r2SCAN meta-GGA predicts that AgHf4S8 (space group F-43m) has a silver electric field gradient (V_zz) of 0.00 ×10²¹ V/m².
r2SCAN meta-GGA gives GdMoO5 (space group P21/c) a gadolinium electric field gradient (V_zz) of -14.5 ×10²¹ V/m², a η of the EFG at Gd of 0.93, a Gd NQCC (absolute value) of 446 MHz, a Gd NQR frequency ν_NQR (highest line) of 253 MHz, a molybdenum electric field gradient (V_zz) of -7.22 ×10²¹ V/m² and a η of the EFG at Mo of 0.67.
r2SCAN meta-GGA predicts that CeNCl (space group P4/nmm) has a chlorine electric field gradient (V_zz) of -0.83 ×10²¹ V/m², a η of the EFG at Cl of 0.00, a Cl NQCC (absolute value) of 1.63 MHz and a Cl NQR frequency ν_NQR (highest line) of 0.816 MHz.
r²SCAN+rVV10 predicts that AuBa4I2Cl (space group P2/m) has a chlorine electric field gradient (V_zz) of -1.42 ×10²¹ V/m², a η of the EFG at Cl of 0.33, a Cl NQCC (absolute value) of 2.81 MHz and a Cl NQR frequency ν_NQR (highest line) of 1.43 MHz.
r2SCAN meta-GGA predicts that ZrHfO4 (space group I41md) has a hafnium electric field gradient (V_zz) of 15.4 ×10²¹ V/m², a η of the EFG at Hf of 0.03, a Hf NQCC (absolute value) of 1253 MHz, a Hf NQR frequency ν_NQR (highest line) of 268 MHz, a zirconium electric field gradient (V_zz) of 6.01 ×10²¹ V/m² and a η of the EFG at Zr of 0.02.
r2SCAN meta-GGA predicts that CuFeCr4Se4S4 (space group F-43m) has a selenium electric field gradient (V_zz) of 3.42 ×10²¹ V/m², a η of the EFG at Se of 0.00, a sulfur electric field gradient (V_zz) of 1.39 ×10²¹ V/m², a η of the EFG at S of 0.00, a S NQCC (absolute value) of 2.33 MHz and a S NQR frequency ν_NQR (highest line) of 1.16 MHz.
r²SCAN+rVV10 gives C10H6CuN4NiS4 (space group P42/mmc) a copper electric field gradient (V_zz) of -2.59 ×10²¹ V/m², a η of the EFG at Cu of 0.00, a Cu NQCC (absolute value) of 13.8 MHz, a Cu NQR frequency ν_NQR (highest line) of 6.89 MHz, a nickel electric field gradient (V_zz) of -16.5 ×10²¹ V/m² and a η of the EFG at Ni of 0.24.
r²SCAN+rVV10 predicts that SnAs2Se4 (space group R-3m) has a tin electric field gradient (V_zz) of -1.12 ×10²¹ V/m², a η of the EFG at Sn of 0.00, an arsenic electric field gradient (V_zz) of -1.63 ×10²¹ V/m², a η of the EFG at As of 0.00, an As NQCC (absolute value) of 12.2 MHz and an As NQR frequency ν_NQR (highest line) of 6.11 MHz.
r²SCAN+rVV10 gives AgKRbI3 (space group P21/m) a rubidium electric field gradient (V_zz) of 2.46 ×10²¹ V/m², a η of the EFG at Rb of 0.51, a Rb NQCC (absolute value) of 7.96 MHz, a Rb NQR frequency ν_NQR (highest line) of 4.15 MHz, a potassium electric field gradient (V_zz) of -0.41 ×10²¹ V/m² and a η of the EFG at K of 0.21.
r2SCAN meta-GGA predicts that CaLaIrO6 (space group P-31c) has a calcium electric field gradient (V_zz) of 1.94 ×10²¹ V/m², a η of the EFG at Ca of 0.00, a Ca NQCC (absolute value) of 1.91 MHz, a Ca NQR frequency ν_NQR (highest line) of 0.410 MHz, a lanthanum electric field gradient (V_zz) of 0.41 ×10²¹ V/m² and a η of the EFG at La of 0.00.
r2SCAN meta-GGA predicts that Ni4EuB (space group P6/mmm) has a boron electric field gradient (V_zz) of -0.46 ×10²¹ V/m², a η of the EFG at B of 0.00, a B NQCC (absolute value) of 0.447 MHz and a B NQR frequency ν_NQR (highest line) of 0.224 MHz.
r2SCAN meta-GGA gives Cs2AgMgF6 (space group P4/mmm) a magnesium electric field gradient (V_zz) of -1.39 ×10²¹ V/m², a η of the EFG at Mg of 0.00, a Mg NQCC (absolute value) of 6.67 MHz and a Mg NQR frequency ν_NQR (highest line) of 2.00 MHz.
r²SCAN+rVV10 gives InYBaBr6 (space group P-31c) an indium electric field gradient (V_zz) of 1.55 ×10²¹ V/m², a η of the EFG at In of 0.00, an In NQCC (absolute value) of 29.0 MHz, an In NQR frequency ν_NQR (highest line) of 4.83 MHz, a bromine electric field gradient (V_zz) of 8.91 ×10²¹ V/m² and a η of the EFG at Br of 0.97.
r2SCAN meta-GGA predicts that Sn2GeAsP2 (space group Fmm2) has an arsenic electric field gradient (V_zz) of -4.34 ×10²¹ V/m², a η of the EFG at As of 0.95, an As NQCC (absolute value) of 32.6 MHz, an As NQR frequency ν_NQR (highest line) of 18.6 MHz, a phosphorus electric field gradient (V_zz) of -1.93 ×10²¹ V/m² and a η of the EFG at P of 0.56.
r2SCAN meta-GGA gives Zr5CaN6 (space group C2/m) a calcium electric field gradient (V_zz) of -0.31 ×10²¹ V/m², a η of the EFG at Ca of 0.46, a Ca NQCC (absolute value) of 0.301 MHz and a Ca NQR frequency ν_NQR (highest line) of 0.063 MHz.
r2SCAN meta-GGA gives Co2BaAsP (space group I4mm) a barium electric field gradient (V_zz) of -9.87 ×10²¹ V/m², a η of the EFG at Ba of 0.00, a Ba NQCC (absolute value) of 56.3 MHz, a Ba NQR frequency ν_NQR (highest line) of 28.2 MHz, a cobalt electric field gradient (V_zz) of -1.71 ×10²¹ V/m² and a η of the EFG at Co of 0.51.